According to r2SCAN with semicore states, an O atom (bonded to 3 In and 1 Zn at 1.95 to 2.21 Å) in a-InGaZnO₄ (cooling rate 3 K/ps) (sample 5, generated by quenching, no defect introduced) (remark: such values missed their lab check; a learned potential made the glass) has a ¹⁷O quadrupolar coupling constant C_Q of -1.84 MHz.